Calculated properties

PdCu6Au [P-6m2] by r²SCAN → ρλ product along the least favorable axis 11.1 ×10⁻¹⁶ Ω m²
SrRh4P2 [P42/mnm] by r²SCAN → ρλ product along the least favorable axis 24.7 ×10⁻¹⁶ Ω m²